We ran B3LYP on Cu2SiSeS2 (space group Imm2) and found that its calculated E_gap is 1.6 eV.

We ran r2SCAN on Bi4Zn2Sr3 (space group C2/m) and found that its calculated E_gap is 0.0 eV.